DFT results

| Crystal | Space group | Case | Functional | Remark | Result | lab value |
|---|---|---|---|---|---|---|
| Mo3B2S9 | P-62m | temperature: 300 | Boltzmann equation in r²SCAN+rVV10 | - | average lattice thermal conductivity at room temperature (r2SCAN+rVV10) 30.0 W/(m K); lowest directional κL at room temperature (r2SCAN, phonon BTE) 1.17 W/(m K); ratio of largest to smallest principal lattice thermal conductivity at room temperature from the phonon Boltzmann equation at the r²SCAN level 37.95; mean phonon Γ/ω at room temperature (r2SCAN BTE) 1.11 %; relative coherence contribution to the lattice thermal conductivity at room temperature (BTE, r2SCAN) 3.78 % | - |
| YCuO3 | Pnma | temperature: 300 | Boltzmann equation in PET-MAD, on a structure that the potential relaxed and DFT didn't | - | average phonon thermal conductivity at room temperature from Boltzmann transport with an ML potential 8.74 W/(m K); BTE-calculated κ_latt in the direction of easiest heat flow at room temperature (ML interatomic potential) 12.81 W/(m K); Boltzmann-transport lattice thermal conductivity κl along the poorest-conducting direction at room temperature from a machine-learned force field 5.81 W/(m K); lattice thermal conductivity anisotropy ratio κ_max/κ_min at room temperature (BTE, machine-learned potential) 2.20; isotopically pure mean κL at room temperature (MLIP, BTE) 8.80 W/(m K); mean ratio of phonon linewidth to phonon frequency at room temperature from the Boltzmann equation with MLIP force constants 1.18 % | - |
| GaSiTe | R-3m | - | r²SCAN+rVV10 | - | calculated Kane energy parameter of the lowest vertical band-to-band transition 0.31 eV | - |
| Li6Cd5SnSb4 | I-4 | gap: HSE06, wavelength: 365, period: 100, width: 30, height: 150 | Meep, on r²SCAN with the gap of HSE06 | - | wire-grid polarisation extinction ratio for 365 nm light 58.1 dB; transmittance of the wire-grid polariser at a wavelength of 365 nm 59 % | - |
| Li2Y2MgHfZr3N8 | P3m1 | - | isotropic Eliashberg theory in r²SCAN | - | Tc (iso. Eliashberg, r2SCAN) 0.5 K | - |
| MgCrCo2P2 | P2_1/m | - | r²SCAN | - | formation energy -0.57 eV per atom | - |
| Na3AuB3H3 | Im-3 | - | r²SCAN | - | formation energy -0.22 eV per atom | - |
| Ti2CH2 | P-3m1 | spin-orbit: if heavy | r²SCAN | - | phonon-limited resistivity at room temperature along the most conductive direction (r2SCAN, with any spin-orbit correction) 8.00 μΩ·cm; resistivity along the most resistive direction divided by that along the least resistive (r²SCAN, any spin-orbit correction included) 1.01; phonon-limited resistivity at 77 K from the Ziman formula (r2SCAN, including any spin-orbit correction) 0.35 μΩ·cm; r2SCAN phonon-limited temperature coefficient of resistivity α at room temperature with any correction for spin-orbit coupling 0.515 % per K; electron transport relaxation time τtr at room temperature (Drude model, r2SCAN, incl. any SOC correction) 41.8 fs; plasma energy ħω_p (r2SCAN) 3.82 eV | - |
| InSBr | Pbca | - | HSE06 | - | V/N 35.8 Å^3/atom | - |
| Zn2Pt2SnO8 | Pnnm | no spin | r²SCAN | - | formation energy -1.21 eV per atom | - |
| CsIn(TeO3)BrCl | P2_1/c | - | HSE06 | - | V/N 30.9 Å^3/atom | - |
| ScZr2C3 | P-3m1 | - | r²SCAN | - | electron-phonon resistivity at 300 K 10.2 μΩ·cm | - |
| ZnInAlGeSb4 | I-4 | - | HSE06 | - | calculated bandgap energy 0.65 eV | - |
| (001) ordered RbBr0.5Cl2.5 surface | P2_1/m | - | r²SCAN+rVV10 | - | γ_surf 0.22 J/m^2 | - |
| ZrAuAl | F-43m | temperature: 900, bands: hse06, carriers: holes, doping: 19 | strained cells' stresses (r²SCAN) | - | longitudinal (P-wave) modulus fed into AMSET 208 GPa | - |
| boron nitride | P6_3/mmc | temperature: 300, bands: hse06, carriers: holes, doping: 19 | strained cells' stresses (r²SCAN) | - | longitudinal (P-wave) modulus fed into AMSET 253 GPa | - |
| (20-21) Nb3MoB8 surface | P6/mmm | - | r²SCAN | - | work function 4.46 eV | - |
| ScTiTe2 | P-3m1 | - | r²SCAN | - | magnetic moment per atom 0.00 μB per atom | - |
| InGaAl5Sb5As2 | P1 | - | r²SCAN | - | formation energy -0.33 eV per atom | - |
| Zn3GaSbTe3 | Pmm2 | - | r²SCAN+rVV10 | - | V/N 28.3 Å^3/atom | - |
| ScMo2C2H | P-3m1 | spin-orbit: if heavy | linear response in r²SCAN | - | electron-phonon mass enhancement parameter λ 0.74 | - |
| Sr6PbFe4O10Cl6 | P-4m2 | carriers: holes | HSE06 with spin-orbit coupling where it matters, at 300 K | without spin-orbit coupling | HSE06 density-of-states hole mass mdh 0.88 m0 | - |
| MgRhB | Fddd | - | r²SCAN | - | V/N 12.4 Å^3/atom | - |
| ordered Sn0.5Ge0.5Te | R3m | - | HSE06, on the structure from r²SCAN+rVV10 | - | electronic contribution to the relative permittivity at the HSE06 level 34.15 | - |
| Be2VN3 | Cmc2_1 | - | r²SCAN | - | calculated smallest direct band-gap energy Eg,dir 2.10 eV | - |
| YAlF6 | R-3 | (01-12) surface | r²SCAN | - | γ_surf 0.81 J/m^2 | - |
| ordered ZnTe0.5Se0.5 | R3m | - | r²SCAN+rVV10 | - | V/N 25.2 Å^3/atom | - |
| Zr2NbVZn | I4mm | - | PBEsol | - | volumetric mass density 7.35 g cm⁻³; formation energy ΔEcp relative to the most competing phases 63 meV atom⁻¹; N(EF) 0.95 per eV per atom | - |
| MnP-type chromium monophosphide | Pnma | spin-paired calculation | r²SCAN | - | volumetric mass density 5.75 g cm⁻³; cohesive energy per atom 3.86 eV per atom; N(EF) 0.655 per eV per atom | CrP (Pnma): density = 5.49 g/cm³ (theoretical density) |
| Sn8Ge | P1 | - | HSE06 | - | calculated bandgap energy 0.81 eV | - |
| Mg2TaN3 | Cmc2_1 | - | PBE0 | - | calculated bandgap energy 4.97 eV | - |
| TiTaO4 | P-421m | - | HSE06 | - | formation energy -3.06 eV per atom | - |